Relaxed structures from a DFT study of Ge on Ga's site at the As core of the perfect 60° dislocation in GaAs (F-43m)

They can include metastable forms and reference structures, such as a clean host or a free molecule. Learned potentials proposed many of the starting structures, and made any amorphous part.

The defect in the dipole's cell (As288Ga287Ge, charge +1), relaxed in r2SCAN:
576
Lattice="18.9511 -19.7375 -0.8986 22.6495 19.7375 0.508 0 0 16.0337" pbc="T T T"
As 24.824 -0.433 -0.227
As 23.016 -3.708 0.013
Ga 18.333 -2.875 -0.006
Ga 25.323 -2.87 0.016
Ga 23.183 -6.171 0.142
As 16.09 -3.751 0.083
As 20.644 -16.857 0.211
Ga 23.021 -16.021 0.209
As 23.188 -13.556 0.237
As 25.607 -10.274 0.232
Ga 20.929 -9.451 0.223
As 20.875 -6.99 0.164
As 27.959 -6.921 0.207
Ga 16.271 -6.193 0.221
As 30.337 -3.436 0.19
Ga 16.123 -16.036 0.269
As 16.277 -13.581 0.329
Ga 25.552 -12.764 0.254
Ga 18.58 -12.74 0.267
As 18.625 -10.284 0.268
Ga 27.954 -9.44 0.272
Ga 30.301 -5.993 0.273
Ga 14.068 -9.48 0.383
As 14.012 -7.05 0.388
Ga 11.623 -2.996 0.433
As 11.14 -0.626 0.388
As 11.786 -10.291 0.512
Ga 32.877 -2.74 0.495
Ga 9.469 -6.375 0.626
As 7.159 -7.051 0.726
As 40.428 -0.435 0.664
As 33.499 -0.318 0.738
Ga 35.912 0.445 0.695
As 9.467 -3.991 0.752
As 36.461 2.868 0.838
Ga 5.175 -2.852 0.873
Ga 1.198 0.445 1.049
Ga 32.139 3.969 1.008
Ga 34.445 7.039 0.961
As 5.708 -0.436 1.075
Ga 8.126 0.341 1.077
As 8.821 2.748 1.142
As 29.903 3.111 1.145
As 32.132 6.359 1.06
Ga 27.562 7.074 1.24
Ga 29.813 10.277 1.165
Ga 11.357 3.458 1.273
As 11.315 6.005 1.254
Ga 13.653 6.926 1.33
As 13.658 9.446 1.277
As 27.522 9.495 1.257
Ga 25.333 13.59 1.339
Ga 25.447 3.743 1.413
As 18.408 6.155 1.41
As 25.314 6.188 1.353
Ga 20.714 6.985 1.404
As 20.671 9.446 1.377
Ga 16.004 10.273 1.35
Ga 22.975 10.283 1.351
As 23.03 12.74 1.379
As 16.065 12.76 1.355
Ga 18.426 13.557 1.397
As 25.51 16.043 1.416
As 16.257 2.841 1.468
As 23.212 2.861 1.505
Ga 18.561 3.691 1.494
As 18.623 16.021 1.458
Ga 20.997 16.865 1.466
As 14.451 -0.534 1.556
Ga 16.683 0.396 1.673
Ga 23.622 0.422 1.734
As 21.364 -0.439 1.752
As 28.275 -0.357 1.774
As 19.513 -3.714 2.022
Ga 21.792 -2.88 1.985
As 26.604 -3.657 2.064
Ga 14.936 -2.919 2.076
Ga 28.95 -2.77 2.123
Ga 30.27 0.904 2.068
Ga 19.536 -16.02 2.223
Ga 22.039 -12.732 2.242
As 22.093 -10.266 2.23
Ga 24.424 -9.453 2.226
As 17.419 -7.01 2.227
As 24.389 -6.976 2.162
Ga 19.699 -6.168 2.158
Ga 26.717 -6.137 2.187
As 17.201 -16.882 2.26
As 19.71 -13.562 2.264
Ga 15.181 -12.727 2.345
As 29.119 -10.318 2.296
Ga 17.484 -9.458 2.275
As 31.477 -6.887 2.309
As 15.198 -10.29 2.373
Ga 12.867 -6.265 2.412
As 12.755 -3.85 2.393
Ga 10.638 -9.526 2.538
Ga 33.856 -6.122 2.454
As 34.017 -3.637 2.505
As 10.614 -7.125 2.597
Ga 36.454 -2.862 2.569
As 36.972 -0.432 2.686
Ga 39.354 0.422 2.677
Ga 6.071 -6.208 2.755
Ga 8.454 -3.088 2.8
Ga 32.572 0.731 2.787
As 6.157 -3.776 2.854
Ga 35.464 3.788 2.863
As 35.541 6.211 2.944
As 2.271 -0.413 3.046
As 33.172 3.087 2.981
As 9.047 -0.724 3.097
Ga 4.646 0.441 3.078
As 5.203 2.866 3.108
Ga 7.649 3.625 3.14
Ga 30.996 7.113 3.088
As 30.964 9.516 3.146
Ga 28.761 3.905 3.166
As 7.759 6.114 3.164
As 28.718 6.312 3.227
Ga 10.138 6.892 3.237
As 12.67 2.712 3.314
As 24.113 9.457 3.348
Ga 12.488 10.32 3.26
Ga 26.393 10.305 3.278
As 26.425 12.742 3.327
Ga 13.145 0.246 3.433
As 26.598 2.914 3.423
Ga 14.992 3.643 3.428
As 14.88 6.126 3.358
As 21.884 6.161 3.413
Ga 17.209 6.969 3.4
Ga 24.162 7.007 3.361
As 17.181 9.446 3.363
Ga 19.511 10.265 3.381
As 19.574 12.731 3.398
Ga 21.903 13.566 3.394
Ga 24.435 16.892 3.437
As 19.768 2.86 3.524
Ga 22.042 3.705 3.494
As 22.101 16.024 3.458
As 17.901 -0.442 3.723
Ga 20.162 0.415 3.716
Ga 27.044 0.498 3.726
As 24.823 -0.433 3.781
As 23.011 -3.707 4.02
Ga 18.337 -2.875 4.007
Ga 25.32 -2.87 4.023
Ga 23.181 -6.17 4.15
As 16.1 -3.75 4.096
As 20.644 -16.858 4.219
Ga 23.022 -16.023 4.216
As 23.189 -13.557 4.246
As 25.607 -10.275 4.241
Ga 20.927 -9.45 4.231
As 20.873 -6.989 4.171
As 27.959 -6.921 4.216
Ga 16.268 -6.191 4.232
As 30.338 -3.435 4.198
Ga 16.123 -16.034 4.277
As 16.275 -13.578 4.335
Ga 25.552 -12.765 4.262
Ga 18.579 -12.738 4.274
As 18.623 -10.282 4.275
Ga 27.954 -9.441 4.281
Ga 30.301 -5.992 4.282
Ga 14.068 -9.479 4.394
As 14.012 -7.055 4.397
Ga 11.642 -3.012 4.423
As 11.138 -0.64 4.394
As 11.786 -10.29 4.518
Ga 32.88 -2.738 4.503
Ga 9.47 -6.373 4.627
As 7.16 -7.051 4.732
As 40.427 -0.435 4.673
As 33.507 -0.317 4.746
Ga 35.916 0.444 4.701
As 9.474 -3.99 4.751
As 36.462 2.868 4.846
Ga 5.165 -2.854 4.883
Ga 32.138 3.969 5.017
Ga 34.444 7.041 4.969
As 5.708 -0.438 5.083
Ga 8.128 0.339 5.075
Ga 1.197 0.444 5.057
As 8.82 2.746 5.149
As 32.131 6.358 5.068
As 29.903 3.11 5.152
Ga 27.562 7.074 5.249
Ga 29.812 10.278 5.171
Ga 11.355 3.457 5.277
As 11.315 6.004 5.262
Ga 13.653 6.926 5.338
As 13.658 9.446 5.286
As 27.521 9.494 5.266
Ga 25.33 13.589 5.348
Ga 25.446 3.743 5.421
As 18.407 6.154 5.418
As 25.314 6.188 5.362
Ga 20.713 6.983 5.413
As 20.67 9.444 5.385
Ga 16.004 10.272 5.359
Ga 22.974 10.281 5.359
As 23.028 12.738 5.388
As 16.066 12.76 5.363
Ga 18.426 13.557 5.406
As 25.502 16.041 5.428
As 16.254 2.838 5.474
As 23.211 2.86 5.514
Ga 18.558 3.69 5.502
As 18.624 16.022 5.467
Ga 20.999 16.865 5.474
As 14.447 -0.539 5.556
Ga 16.678 0.393 5.679
Ga 23.621 0.422 5.742
As 21.364 -0.44 5.76
As 28.274 -0.359 5.782
As 19.516 -3.715 6.035
Ga 21.794 -2.88 5.996
As 26.604 -3.657 6.071
Ga 14.934 -2.922 6.082
Ga 28.949 -2.772 6.129
Ga 30.269 0.902 6.074
Ga 19.535 -16.02 6.231
Ga 22.038 -12.731 6.249
As 22.093 -10.266 6.237
Ga 24.423 -9.452 6.234
As 17.42 -7.011 6.236
As 24.389 -6.976 6.17
Ga 19.7 -6.169 6.168
Ga 26.717 -6.137 6.195
As 17.2 -16.881 6.267
As 19.709 -13.562 6.271
As 29.119 -10.321 6.305
Ga 17.484 -9.458 6.285
As 31.477 -6.888 6.317
Ga 15.181 -12.729 6.354
As 15.199 -10.293 6.382
Ga 12.866 -6.266 6.418
As 12.753 -3.851 6.41
Ga 10.637 -9.528 6.544
Ga 33.855 -6.123 6.463
As 34.016 -3.637 6.514
As 10.613 -7.127 6.601
Ga 36.453 -2.862 6.578
As 36.97 -0.431 6.696
Ga 39.352 0.422 6.686
Ga 6.07 -6.208 6.759
Ga 8.455 -3.092 6.79
Ga 32.571 0.729 6.792
As 6.156 -3.776 6.861
Ga 35.464 3.787 6.87
As 33.173 3.085 6.989
As 35.541 6.21 6.95
As 9.048 -0.727 7.099
As 2.271 -0.413 7.056
Ga 4.646 0.44 7.084
As 5.201 2.866 7.116
Ga 7.647 3.621 7.146
Ga 30.996 7.112 7.096
Ga 28.761 3.902 7.174
As 7.759 6.111 7.173
As 28.718 6.31 7.235
Ga 10.138 6.888 7.246
As 30.964 9.515 7.152
As 12.668 2.711 7.32
Ga 12.488 10.318 7.269
Ga 26.392 10.305 7.285
As 26.424 12.741 7.335
Ga 13.139 0.246 7.426
As 26.598 2.913 7.431
Ga 14.991 3.64 7.435
As 14.879 6.124 7.366
As 21.883 6.16 7.422
Ga 17.208 6.968 7.408
Ga 24.161 7.007 7.37
As 17.181 9.444 7.372
As 24.112 9.456 7.356
Ga 19.51 10.264 7.39
As 19.573 12.73 7.407
Ga 21.902 13.565 7.403
Ga 24.434 16.891 7.449
As 19.766 2.858 7.532
Ga 22.041 3.704 7.503
As 22.1 16.023 7.469
As 17.899 -0.445 7.73
Ga 20.161 0.413 7.723
Ga 27.045 0.497 7.734
As 24.824 -0.433 7.789
As 23.016 -3.708 8.029
Ga 18.335 -2.877 8.019
Ga 25.323 -2.87 8.032
As 16.093 -3.753 8.108
As 20.643 -16.857 8.227
Ga 23.02 -16.021 8.223
As 25.607 -10.274 8.248
Ga 20.929 -9.452 8.239
As 20.875 -6.991 8.179
As 27.959 -6.922 8.224
Ga 16.273 -6.194 8.242
Ga 23.183 -6.171 8.158
As 30.337 -3.436 8.206
Ga 16.123 -16.036 8.285
As 16.276 -13.581 8.343
As 23.188 -13.556 8.253
Ga 25.552 -12.765 8.269
Ga 18.58 -12.74 8.283
As 18.624 -10.284 8.283
Ga 27.954 -9.441 8.289
Ga 30.301 -5.993 8.29
Ga 14.069 -9.486 8.403
As 14.015 -7.058 8.402
Ga 11.625 -3 8.416
As 11.134 -0.628 8.404
As 11.786 -10.294 8.524
Ga 32.876 -2.74 8.511
Ga 9.469 -6.379 8.627
As 7.159 -7.053 8.738
As 9.469 -3.994 8.749
As 40.427 -0.435 8.681
Ga 35.912 0.445 8.711
As 33.499 -0.318 8.755
Ga 5.17 -2.855 8.891
As 36.461 2.868 8.855
Ga 32.139 3.968 9.024
Ga 34.445 7.036 8.976
As 5.706 -0.439 9.094
Ga 8.126 0.332 9.075
Ga 1.196 0.445 9.064
As 32.132 6.357 9.077
As 8.816 2.74 9.158
As 29.903 3.11 9.161
Ga 29.812 10.275 9.178
Ga 11.35 3.442 9.285
As 11.315 5.995 9.272
Ga 13.651 6.92 9.346
Ga 27.562 7.074 9.256
As 13.657 9.442 9.294
As 27.521 9.494 9.273
Ga 25.446 3.742 9.43
As 18.405 6.151 9.426
As 25.314 6.187 9.37
Ga 20.712 6.982 9.421
As 20.67 9.443 9.394
Ga 16.002 10.27 9.367
Ga 22.974 10.281 9.368
As 23.028 12.738 9.398
As 16.064 12.758 9.372
Ga 18.425 13.556 9.414
Ga 25.331 13.589 9.356
As 25.506 16.041 9.438
As 16.252 2.833 9.483
As 23.212 2.86 9.522
Ga 18.557 3.687 9.511
As 18.623 16.021 9.475
Ga 20.997 16.865 9.483
As 14.444 -0.542 9.562
Ga 16.68 0.389 9.687
As 21.365 -0.44 9.768
As 28.275 -0.357 9.791
Ga 23.622 0.422 9.75
As 19.522 -3.716 10.04
Ga 21.799 -2.88 10.003
As 26.605 -3.657 10.081
Ga 14.951 -2.91 10.104
Ga 28.95 -2.77 10.139
Ga 30.27 0.904 10.085
Ga 19.535 -16.02 10.239
As 22.093 -10.267 10.246
Ga 24.424 -9.453 10.242
As 17.425 -7.015 10.243
As 24.39 -6.977 10.178
Ga 19.704 -6.171 10.176
Ga 26.718 -6.137 10.204
As 17.2 -16.882 10.276
As 19.709 -13.562 10.28
Ga 22.038 -12.732 10.258
As 29.118 -10.32 10.312
Ga 17.487 -9.463 10.293
As 31.477 -6.888 10.325
Ga 15.182 -12.734 10.362
As 15.202 -10.298 10.389
Ga 12.87 -6.314 10.434
As 12.756 -3.883 10.395
Ga 33.855 -6.123 10.471
As 34.016 -3.638 10.522
Ga 10.638 -9.543 10.551
As 10.61 -7.141 10.6
Ga 36.452 -2.863 10.586
As 36.971 -0.432 10.703
Ga 39.352 0.422 10.694
Ga 6.073 -6.211 10.765
Ga 8.455 -3.092 10.779
Ga 32.572 0.731 10.804
As 6.159 -3.778 10.874
Ga 35.464 3.786 10.879
As 33.172 3.086 10.998
As 35.541 6.209 10.96
As 9.042 -0.732 11.118
As 2.268 -0.412 11.063
Ga 4.64 0.446 11.09
As 5.199 2.869 11.124
Ga 30.995 7.11 11.104
Ga 7.645 3.623 11.155
Ga 28.761 3.904 11.182
As 7.758 6.112 11.18
As 28.717 6.311 11.243
As 30.962 9.512 11.161
As 12.658 2.69 11.34
Ga 10.137 6.888 11.252
Ga 12.488 10.318 11.277
Ga 26.395 10.305 11.294
As 26.426 12.742 11.344
As 26.598 2.914 11.44
Ga 14.989 3.627 11.447
As 14.875 6.114 11.375
As 21.884 6.161 11.43
Ga 17.205 6.962 11.417
Ga 24.163 7.007 11.378
As 17.179 9.44 11.38
As 24.114 9.457 11.365
Ga 19.509 10.262 11.398
As 19.572 12.728 11.415
Ga 21.901 13.565 11.411
Ga 13.181 0.235 11.463
As 19.768 2.859 11.54
Ga 22.043 3.705 11.511
As 22.098 16.023 11.477
Ga 24.432 16.892 11.456
As 17.903 -0.444 11.738
Ga 20.166 0.414 11.731
Ga 27.044 0.498 11.743
As 24.824 -0.433 11.798
As 23.016 -3.708 12.038
Ga 18.349 -2.875 12.023
Ga 25.323 -2.869 12.041
As 16.111 -3.757 12.111
As 20.643 -16.857 12.236
Ga 23.02 -16.021 12.233
Ga 20.93 -9.452 12.248
As 20.876 -6.991 12.188
As 27.959 -6.921 12.232
Ga 16.28 -6.2 12.248
Ga 23.184 -6.171 12.167
As 30.338 -3.436 12.215
Ga 16.124 -16.036 12.294
As 23.188 -13.556 12.262
Ga 25.552 -12.765 12.278
Ga 18.58 -12.741 12.292
As 18.625 -10.285 12.292
As 25.607 -10.274 12.257
Ga 27.954 -9.44 12.297
Ga 30.301 -5.992 12.298
As 16.277 -13.581 12.352
Ga 14.073 -9.498 12.411
As 14.025 -7.072 12.415
Ge 11.642 -3.075 12.429
As 11.153 -0.698 12.4
As 11.786 -10.294 12.535
Ga 32.879 -2.738 12.519
Ga 9.49 -6.407 12.638
As 7.167 -7.042 12.748
As 40.426 -0.434 12.69
Ga 35.916 0.444 12.719
As 9.456 -4.001 12.757
As 33.507 -0.317 12.763
Ga 5.167 -2.849 12.9
As 36.463 2.867 12.863
Ga 32.139 3.968 13.034
Ga 34.445 7.036 12.986
As 5.702 -0.431 13.097
Ga 8.115 0.338 13.099
Ga 1.195 0.446 13.074
As 32.131 6.357 13.085
As 8.815 2.744 13.166
As 29.903 3.11 13.169
Ga 29.818 10.281 13.188
Ga 11.355 3.457 13.304
As 11.314 6.002 13.279
Ga 27.565 7.077 13.266
As 13.657 9.443 13.302
As 27.526 9.499 13.282
Ga 25.448 3.745 13.438
As 18.407 6.153 13.435
As 25.316 6.19 13.379
Ga 13.653 6.922 13.355
Ga 20.714 6.984 13.429
As 20.671 9.445 13.402
Ga 16.003 10.271 13.375
Ga 22.975 10.282 13.376
As 23.029 12.739 13.405
As 16.064 12.759 13.38
Ga 18.425 13.557 13.422
Ga 25.332 13.591 13.365
As 25.505 16.044 13.444
As 16.257 2.837 13.494
As 23.213 2.862 13.53
Ga 18.561 3.69 13.519
As 18.622 16.021 13.484
Ga 20.996 16.865 13.491
As 14.454 -0.53 13.587
Ga 16.693 0.396 13.696
As 21.366 -0.439 13.777
As 28.274 -0.359 13.799
Ga 23.623 0.423 13.759
Ga 21.799 -2.879 14.012
As 19.521 -3.715 14.051
As 26.605 -3.657 14.089
Ga 14.955 -2.91 14.084
Ga 28.95 -2.772 14.147
Ga 30.269 0.902 14.091
Ga 19.535 -16.02 14.249
As 24.39 -6.977 14.187
Ga 19.704 -6.17 14.184
Ga 26.718 -6.137 14.212
As 17.2 -16.882 14.285
As 19.71 -13.562 14.289
Ga 22.039 -12.732 14.268
As 22.093 -10.267 14.255
As 29.119 -10.319 14.321
Ga 17.487 -9.462 14.302
Ga 24.424 -9.453 14.251
As 17.425 -7.014 14.254
As 31.477 -6.888 14.334
Ga 15.183 -12.734 14.372
As 15.203 -10.298 14.403
Ga 12.867 -6.296 14.424
As 12.764 -3.855 14.427
Ga 33.855 -6.122 14.48
As 34.016 -3.637 14.531
Ga 10.639 -9.535 14.564
As 10.612 -7.132 14.627
Ga 36.452 -2.862 14.595
As 36.97 -0.431 14.713
Ga 39.352 0.422 14.704
Ga 6.076 -6.208 14.78
Ga 8.464 -3.067 14.841
Ga 32.571 0.729 14.809
As 6.169 -3.774 14.87
Ga 35.464 3.787 14.888
As 33.173 3.085 15.006
As 35.541 6.21 14.969
As 9.051 -0.707 15.124
As 2.271 -0.412 15.071
Ga 4.645 0.445 15.106
As 5.201 2.869 15.134
Ga 30.996 7.112 15.113
Ga 7.647 3.623 15.168
Ga 28.762 3.902 15.191
As 7.758 6.113 15.188
As 30.964 9.515 15.171
As 12.673 2.713 15.344
As 28.718 6.311 15.252
Ga 10.137 6.891 15.263
Ga 12.488 10.319 15.285
Ga 26.395 10.307 15.303
As 26.598 2.913 15.448
As 14.881 6.126 15.383
As 21.885 6.161 15.438
Ga 17.21 6.969 15.426
Ga 24.163 7.008 15.387
As 17.181 9.445 15.388
As 24.115 9.458 15.372
Ga 19.511 10.265 15.406
As 19.573 12.73 15.423
As 26.429 12.744 15.351
Ga 21.902 13.566 15.419
Ga 13.16 0.25 15.477
As 19.769 2.86 15.549
Ga 14.995 3.643 15.456
Ga 22.043 3.706 15.519
As 22.099 16.024 15.485
Ga 24.433 16.893 15.465
As 17.901 -0.441 15.75
Ga 20.164 0.414 15.74
Ga 27.045 0.497 15.751
